With r²SCAN+rVV10, we obtain for Si(OEt)4 adsorbed on Si(111), with one CH3 on each top Si atom (coverage 0.87 per nm², intact) an adsorbate charge state from Bader charge analysis (net charge, electron gain negative) of -0.02 e and an E<sub>vac</sub>(after adsorption) − E<sub>vac</sub>(before adsorption) of -0.14 eV.

With CCSD(T)//ωB97X-D3(BJ), we obtain for the gas-phase ligand-exchange reaction MoO2F2 + AlCl3 → MoO2ClF + AlCl2F (remark: not checked against measurements) a H(products) − H(reactants) at 298 K of -33.6 kJ mol⁻¹.